Within transition-state theory on HSE06-D3(BJ)//r²SCAN+rVV10 (no better than guessing on published processes), the initial uptake of Si2H6 with no inhibitor on bare Si(100), with buckled dimers (p(2×2)) versus amorphous Si3N4 with 4.3 NH2 and 4.3 NH per nm² (10 Pa precursor partial pressure) (remark: r2SCAN+rVV10 missed its lab check on sticking probabilities; first steps on ideal surfaces, not a film's selectivity; one patch of a glass that a learned potential made; the limits are for a further step that takes 1 s or no time; the slab has a lower form; this approach missed its lab check on selectivity; uptake on Si3N4 may be too low) is found to have a lower limit of the log10 uptake rate ratio (bare Si/Si₃N₄) at 500 °C of 5.8, a lower limit of the log10 uptake rate ratio (bare Si/Si₃N₄) at 600 °C of 4.4, an upper bound on log10 of the ratio of the uptake rate on bare Si to that on Si₃N₄ at 500 °C of 7.2 and an upper bound on log10 of the ratio of the uptake rate on bare Si to that on Si₃N₄ at 600 °C of 6.3.